DFT results

diamond cubic Si in Fd3̄m, Te_Si defect
functional: DD-RSH-CAM
nearest-neighbour Te–Si distance, charge state +1: 2.61 Å
distance of the Te atom from the lattice site, charge +1: 0.01 Å
nearest-neighbour Te–Si distance, charge state 0: 2.62 Å
distance of the Te atom from the lattice site, charge 0: 0.05 Å